Formula  Symmetry  System  Theory  Remark  Result
Ni2Al3  P-3m1  dissolved Re, rich limits set by the pure elements or spontaneous vacancies, ignoring other compounds  DFT (r2SCAN)  this method missed its lab check  equilibrium activation energy for diffusion by the Ni vacancy mechanism, relative to its most stable site (Ni-rich limit) 5.20 eV; Q (V_Ni mechanism, equilibrium, Al-rich, from the most stable site) 2.78 eV
Ni2Si  Pnma  dissolved Mg, rich limits set by the pure elements or spontaneous vacancies, ignoring other compounds  optB86b-vdW on r2SCAN geometries  the same calculation in r2SCAN missed its lab check  equilibrium activation energy for diffusion by the Ni vacancy mechanism, relative to its most stable site (Ni-rich limit) 4.14 eV; Q (V_Ni mechanism, equilibrium, Si-rich, from the most stable site) 1.57 eV
Ni3Si  Pm-3m  dissolved Y, rich limits set by the pure elements or spontaneous vacancies, ignoring other compounds  PBEsol on r2SCAN geometries  the same calculation in r2SCAN missed its lab check  equilibrium activation energy for diffusion by the Ni vacancy mechanism, relative to its most stable site (Ni-rich limit) 4.47 eV; Q (V_Ni mechanism, equilibrium, Si-rich, from the most stable site) 1.59 eV